Calculated properties

an extra Rh atom in amorphous LaAlO3, charge +1, mean over cells by HSE06 on r2SCAN geometries (remark: not checked against measurements; a learned potential made the glass) -> barrier to migrate 10 Å from its lowest site 2.86 eV
zircon-type ZrSiO4, complex formed by a La-on-Zr substitution and an O monovacancy, charge +2, spin 1/2, about C1 symmetry, nucleus: O with 1 Si at 1.60 Å, 1 Zr at 2.15 Å and 1 La at 2.44 Å, 2.43 Å from the atom with the most spin by PBEsol on HSE06 geometries (remark: the defect's images may have set the spin's place) -> isotropic ¹⁷O hyperfine coupling a -2.94 MHz, axial ¹⁷O hyperfine coupling b (A∥ = a + 2b) -17.7 MHz, quadrupole coupling eQVzz/h of ¹⁷O 3.40 MHz, net spin on the atom (in its Voronoi cell) 0.107 electrons
the reaction TiCpCl3* → Ti(cyclo[CCHCHCHCH])Cl3* + H* on Al-terminated γ-TiAl(110) precovered with 6.6 H per nm², 1.37 nm² cell by harmonic transition-state theory on rev-vdW-DF2 (remark: this method missed its lab check on clean surfaces' barriers; the layer has a lower arrangement that the search missed; counts from the reactant's rearranged layer; the top may be too high, as its layer is in a higher form than the reactant's; may be too fast, as any rise to the separated fragments isn't counted) -> log10 of the reaction probability per collision from the gas (300 °C, if the layer doesn't block it) -0.5
initially clean InP(110) after adsorption of 16.3 O atoms per nm², 1.47 nm² supercell by r2SCAN+rVV10 (remark: a rebuilt layer, which a real surface needn't reach) -> mean Bader charge (added O bonded to 1 In and 1 P) -1.47 e, mean O-P bond length (added O bonded to 1 In and 1 P) 1.534 Å, mean O-In bond length (added O bonded to 1 In and 1 P) 2.078 Å